DFT results

r2SCAN meta-GGA gives zinc at the Σ13 (431)[-111] symmetric tilt boundary of face-centered cubic Cu (solute on the Cu site 1.6 Å away from the interface plane, boundary area of 0.98 nm² per solute atom) (remark: this method missed its lab check) a solute segregation energy, referenced to a substitutional site in bulk Cu (negative values favour segregation) of -0.10 eV.